Formula  Space group  Method  Result
orthorhombic Ti2Zn  Cmcm, no. 63  r²SCAN  average atomic basin volume of titanium from Bader analysis 14.1 Å3; average atomic basin volume of zinc from Bader analysis 20.1 Å3
trigonal Al3Ni2Pt  P-3m1, no. 164  r²SCAN  average atomic basin volume of nickel from Bader analysis 16.5 Å3; average atomic basin volume of platinum from Bader analysis 26.6 Å3; average atomic basin volume of aluminum from Bader analysis 5.5 Å3